Task: estimate the DFT-r2SCAN result for Sc solute at the bcc Mo Σ5 (001) twist grain boundary (one solute atom per 0.99 nm²) (remark: not checked against measurements).
Answer: free-surface segregation energy from a substitutional site in bulk Mo (negative if bound) (solute at its most stable site on either fracture surface) -1.65 eV

Q: What does DFT-r2SCAN give for platinum at the coincidence-lattice interface between the (110) face of Mo and the (001) face of TiN (one solute atom per 0.84 nm², matched at 12:10 surface cells, rotated by 26.2°, TiN strained by -1.9% and -4.1%) (remark: not checked against measurements; an idealized interface, with no sites tried inside the TiN; the fracture surfaces are metastable)?
A: The free-surface segregation energy from a substitutional site in bulk Mo (negative if bound) (solute on the Mo fracture surface) is -1.93 eV.